Simulation summary

Sc6As2PSe3 (C2/m)
functional: SCAN
computed band gap E_g: 0.00 eV